Q: What does optB86b-vdW on r2SCAN geometries give for Hf in solid solution in Ti5Si3 in P6_3/mcm, No. 193 (chemical potentials bounded by the elemental phases or spontaneous vacancy formation, competing compounds not considered) (remark: the same calculation in r2SCAN missed its lab check; this route is in doubt)?
A: The Ti-rich equilibrium activation enthalpy of diffusion via V_Ti, with its most stable site as the zero of energy is 5.58 eV and the Si-rich equilibrium activation enthalpy of diffusion via V_Ti, with its most stable site as the zero of energy is 4.34 eV.

Task: estimate the RPBE on r2SCAN geometries result for Ga in solid solution in TiB2 in P6/mmm, No. 191 (chemical potentials bounded by the elemental phases or spontaneous vacancy formation, competing compounds not considered) (remark: the same calculation in r2SCAN missed its lab check; may not be converged with the cell's size; this route is in doubt).
Answer: Ti-rich equilibrium activation enthalpy of diffusion via V_Ti, with its most stable site as the zero of energy 12.36 eV and B-rich equilibrium activation enthalpy of diffusion via V_Ti, with its most stable site as the zero of energy 6.56 eV

Q: What does PBEsol on r2SCAN geometries give for V in solid solution in TiSi in Pnma, No. 62 (chemical potentials bounded by the elemental phases or spontaneous vacancy formation, competing compounds not considered) (remark: the same calculation in r2SCAN missed its lab check)?
A: The Ti-rich equilibrium activation enthalpy of diffusion via V_Ti, with its most stable site as the zero of energy is 6.78 eV and the Si-rich equilibrium activation enthalpy of diffusion via V_Ti, with its most stable site as the zero of energy is 5.07 eV.

Q: What does RPBE on r2SCAN geometries give for Os in solid solution in TiSi2 in Cmcm, No. 63 (chemical potentials bounded by the elemental phases or spontaneous vacancy formation, competing compounds not considered) (remark: the same calculation in r2SCAN missed its lab check; this route is in doubt)?
A: The Ti-rich equilibrium activation enthalpy of diffusion via V_Ti, with its most stable site as the zero of energy is 8.86 eV and the Si-rich equilibrium activation enthalpy of diffusion via V_Ti, with its most stable site as the zero of energy is 5.41 eV.

Task: estimate the optB86b-vdW on r2SCAN geometries result for dissolved Na in Ti2N in P42/mnm (rich limits set by the pure elements or spontaneous vacancies, ignoring other compounds) (remark: the same calculation in r2SCAN missed its lab check).
Answer: Ti-rich equilibrium activation enthalpy of diffusion via V_Ti, with its most stable site as the zero of energy 5.86 eV and N-rich equilibrium activation enthalpy of diffusion via V_Ti, with its most stable site as the zero of energy 3.69 eV